Calculated properties

| formula | space group | case | functional | result |
|---|---|---|---|---|
| monoclinic Ni8As2P | C2/m | +1.6% isotropic strain within the (001) plane | r2SCAN meta-GGA | distance from P to its farthest first-shell neighbor 2.278 Å; out-of-plane strain ε⊥ for the (001) orientation -1.963 % |
| monoclinic TaAsP | P2/c | uniaxial strain ∥ [010]: +0.8% | r2SCAN meta-GGA | distance from P to its farthest first-shell neighbor 2.992 Å; average transverse strain -0.139 % |